First-principles data

wurtzite CuH by the relaxation of a second structure type (r²SCAN) => ΔEg (DFT, original phase → rock salt) -0.74 eV, change in volume ΔV/V0 upon conversion to the B1 (rock salt) phase -9.4 %
zinc-blende LiBr by the relaxation of a second structure type (r²SCAN+rVV10) => ΔEg (DFT, original phase → rock salt) 0.31 eV, change in volume ΔV/V0 upon conversion to the B1 (rock salt) phase -17.8 %